Simulation summary

Sr3LaSb3 (R3c) was studied in r²SCAN, where its net spin moment equals 0.00 μB per atom.

Al₂Tc₂Ti (I4/mmm, #139) was studied in PBEsol, where its net spin moment equals 0.00 μB per atom.

Ti₃N₂ (Immm, #71) was studied in PBEsol, where its net spin moment equals 0.00 μB per atom.

CrAgGeS₄ (Imma, #74) was studied in r²SCAN, where its net spin moment equals 0.00 μB per atom.

HfGeTe4 (Cmc21) was studied in HSE06+D3, where its net spin moment equals 0.00 μB per atom.

NbNaO₃ (Pnma, #62) was studied in r²SCAN, where its net spin moment equals 0.00 μB per atom.

Within r²SCAN, InCeNSe₂ (P4/nmm, #129) is found to have a net spin moment of 0.00 μB per atom.

Ba2Cu2I (P-6m2) was studied in r²SCAN+rVV10, where its net spin moment equals 0.00 μB per atom.

Within r²SCAN, tetragonal Lu₂Ge₂O₇ is found to have a net spin moment of 0.00 μB per atom.

RbBr₂F (Cmcm, #63) was studied in r²SCAN+rVV10, where its net spin moment equals 0.00 μB per atom.

Within HSE06+D3, BaLiSb (Pnma, #62) is found to have a net spin moment of 0.00 μB per atom.

Within r²SCAN, UCdSr₂O₆ (P2₁/c, #14) is found to have a net spin moment of 0.00 μB per atom.

Within r²SCAN, Pd₇YAs₂ (I4/mmm, #139) is found to have a net spin moment of 0.00 μB per atom.

TaTiInO₆ (P4₂, #77) was studied in r²SCAN, where its net spin moment equals 0.00 μB per atom.

K2Zn(CO3)2 (C2/m) was studied in r²SCAN, where its net spin moment equals 0.00 μB per atom.

Within r²SCAN+rVV10, InGeI₅ (P4/n, #85) is found to have a net spin moment of 0.00 μB per atom.

Within r²SCAN+rVV10, Hg₃Rb₂Se₄ (C222, #21) is found to have a net spin moment of 0.00 μB per atom.

Within r²SCAN, PdCuCs₃S₄ (Cmcm, #63) is found to have a net spin moment of 0.00 μB per atom.

Tl₂TeSe₂ (Imm2, #44) was studied in r²SCAN+rVV10, where its net spin moment equals 0.00 μB per atom.

Within r²SCAN, Pb₂Mg₄CaGe (R3̄m, #166) is found to have a net spin moment of 0.00 μB per atom.

H₄F₅Cl (P1, #1) was studied in r²SCAN+D4, where its net spin moment equals 0.00 μB per atom.

Within r²SCAN, TcNaO₄ (P4/nbm, #125) is found to have a net spin moment of 0.00 μB per atom.

Within r²SCAN, InCl₃O₆ (R32, #155) is found to have a net spin moment of 0.00 μB per atom.

Cs3Rb(TeO3)2 (P321) was studied in r²SCAN+rVV10, where its net spin moment equals 0.00 μB per atom.